the reactant complex of the gas-phase addition Mo((CH3)3CN)2(N(CH3)2)2 + N2H4 → Mo((CH3)3CNH)((CH3)3CN)(N(CH3)2)2(NH2NH), singlet | PW6B95-D3(BJ)//ωB97X-D3(BJ) (remark: not checked against measurements) | relative enthalpy ΔH at 298 K (isolated reactants taken as zero) -25.2 kJ/mol
oxygen vacancy close to the interface between amorphous SiO2 and (-201) β-Ga2O3, 0.9 Å into the β-Ga2O3 layer from interface 2, site with 3 gallium neighbours | HSE (remark: one site in one model) | net spin polarization N↑ − N↓ in charge state +2 0.00 Bohr magnetons | shortest distance between Ga atoms on opposite sides of the vacancy, charge state +2 3.41 Å
wurtzite GaN (space group No. 186), pair made of a Be-on-Ga substitution and a B-on-Ga substitution, charge 0, Cs symmetry, local vibrational mode: the 3rd highest of 11 | RPBE at r2SCAN's lattice (remark: may lie within the host's longitudinal optical band) | mode frequency (harmonic) 786 cm-1
bare β-Ga2O3(010), reaction GaCl3* + TMEDA(g) → GaCl3(TMEDA)* (TMEDA = tetramethylethylenediamine) at a top Ga atom (originally bonded to 3 O), 1.37 nm² cell | HSE06-D3(BJ)//r2SCAN+rVV10 (remark: not checked against measurements; a state may be metastable; the surface is metastable, as it has a lower form) | reaction energy of ligand uptake -1.46 eV
α-cristobalite SiO2(101) slab bearing 4.9 single silanols (≡Si-OH) per square nanometer of surface, loss peak (mostly the bend of OH bonded to Hf and Si) in the infrared difference spectrum (after less before, reacting groups only, field normal to the surface, 20 cm-1 line width) of the step O-HfI3* + H2S → O-HfI2(SH)* + HI (earlier: HfI4 binds at O-H and loses I as HI), 1.6 nm² supercell | r2SCAN+rVV10 (remark: not checked against measurements; the product may have lower forms) | decrease in IR intensity per cell (single-line equivalent, matched by peak height) 100 km/mol
reaction CH3* → CH2* + H* on Co/Si-terminated CoSi(100) with 6.8 CH3 per nm² preadsorbed, 1.17 nm² surface supercell | RPBE//rev-vdW-DF2 (remark: the layer rearranges into a higher form than its reference, and a lower one may exist) | activation barrier relative to the adsorbed reactant 0.53 eV | Ea,rev (from separately adsorbed products) 0.14 eV
non-crystalline In2O3, In atom (bonded to 6 O; 2.61 Å from the defect) at interstitial H (charge +1; as a hydroxyl; nearest metals In at 2.6 Å, In at 2.6 Å, In at 2.6 Å, In at 2.7 Å and In at 2.8 Å) | HSE06 on r2SCAN geometries (remark: such values missed their lab check, which had only other elements; a learned potential made the glass) | QCC C_Q for In-115 165 MHz
HfZrO4 (space group No. 7), pair made of a Ti-on-Hf substitution and a Sr-on-Hf substitution, polar orthorhombic phase, Hf and Zr in alternate (001) planes, charge -1, spin 1/2, about C1 symmetry, nucleus: Sr with 8 O at 2.33 to 3.02 Å, part of the defect, 2.33 Å from the atom with the most spin | r2SCAN on HSE06 geometries (remark: this charge is never the stable one; the sign means little, as η is near 1) | ⁸⁷Sr quadrupolar coupling constant CQ -34.5 MHz
Si(100)-(2×1):H,OH (one of each per dimer, OH at the same end of every dimer in a row), band of the Si-O stretch of OH bonded to Si (one mode per cell) at the reacting site after the step O-H* + MoO2Cl2 → O-MoO2Cl* + HCl, 1.2 nm² supercell | rev-vdW-DF2 (remark: not checked against measurements; the product may have lower forms) | out-of-plane IR intensity per cell 21 km/mol
one adsorbed gold atom at a step with a triangular microfacet (B type) on the (111) surface of platinum | transition-state theory on r2SCAN+rVV10 with PBEsol's prefactor (remark: this method missed its lab check on barriers; the slab's magnetism may be an artefact) | hopping rate per path along the step edge, at its foot, at 25 °C 38000 s⁻¹ | hopping rate per path along the step edge, at its foot, at 100 °C 1.3e+06 s⁻¹ | hopping rate per path along the step edge, at its foot, at 250 °C 7.2e+07 s⁻¹ | hopping rate per path along the step edge, at its foot, at 400 °C 6.7e+08 s⁻¹
α-Ga2O3:F (R-3c) with F_O on 4.17% of O sites, 2.6×10²¹ cm⁻³, neutral dopants on a regular lattice, r2SCAN cell of the dopant-free crystal, SOC off | LAK on r2SCAN geometries (remark: the same calculation in HSE06 missed its lab check) | calculated electron-induced band gap change in the pristine host (jellium model, equal carrier density) -0.030 eV | electron optical mass in the jellium-doped pure host at equal carrier density 0.532 m₀ | unscreened plasma energy ħω_p of the undoped host at the same electron density in jellium 2.59 eV
reactant complex of the gas-phase protolysis Ni(EtCp)2 + N2H4 → Ni(NH2NH)(EtCp) + EtCpH, triplet; EtCpH: 1-ethylcyclopentadiene | ωB97X-D3(BJ) | Ni–C distance (bond broken in the reaction) 2.18 Å | Mayer bond order of the Ni–C bond broken in the reaction 1.94 | H–N distance (bond broken in the reaction) 1.01 Å | Mayer bond order of the H–N bond broken in the reaction 0.97 | Ni-N bond distance (bond that forms during the reaction) 3.94 Å | bond order (Mayer) of the Ni–N bond formed on going from reactants to products 0.00